[r2SCAN+rVV10] ZnS, layered hexagonal, buckling suppressed by constraint, Mg dopant on 25% of cation sites, stress-free, one quasi-random Zn36Mg12S48 cell: effective coordination number of Zn = 3.5, average bond length lav of Zn = 2.328 Å, effective coordination number of Mg = 4.4, average bond length lav of Mg = 2.484 Å, effective coordination number of S = 3.7, average bond length lav of S = 2.363 Å
[r2SCAN+rVV10] P42/nmc tetragonal Hf0.5Zr0.5O2 containing 6.25% zinc and 6.25% tungsten on the metal sites, stress-free, one quasi-random Hf14Zr14Zn2W2O64 cell (remark: the tetragonal cell is distorted, and is tetragonal only on average): effective coordination number of Zn = 4.2, average bond length lav of Zn = 2.013 Å, effective coordination number of Hf = 6.2, average bond length lav of Hf = 2.120 Å, effective coordination number of Zr = 6.3, average bond length lav of Zr = 2.133 Å